First-principles data

[r2SCAN+rVV10] bare (111)-oriented aluminum surface, Ti atom (in Cl3Ti; bonded to 3 Cl, and to 4 Al of the surface) of the adsorbed product of the step TiCl4 → TiCl3* + Cl*, at a coverage of 0.91/nm² (remark: the product may have lower forms): smallest bonded Ti–Cl distance = 2.25 angstrom, distance from Ti to its farthest bonded Cl neighbor = 2.34 angstrom, min. Ti-Al bond length (to surface) = 2.60 angstrom, longest Ti–Al(surf) bond length = 3.09 angstrom, height along the surface normal, measured from the adsorbate-free slab's topmost heavy atom = 2.2 angstrom